First-principles data

Task: estimate the r2SCAN meta-GGA result for La_Ru substitutional defect in amorphous Ru72B28 (sample mean, one value per site) (remark: a learned potential made the glass).
Answer: atoms-in-molecules (AIM) charge on La 1.21 e, volume assigned to lanthanum by Bader partitioning of the charge density 16.9 Å^3, local magnetic moment of La 0 μB and d_NN of La 2.69 angstrom

Task: estimate the CCSD(T) with measured sublimation enthalpies result for the reaction AlI3(g) + 1/4 [CuCl]4(g) → Cu(s) + AlClI2(g) + 1/2 I2(g).
Answer: 298 K reaction enthalpy 0.23 eV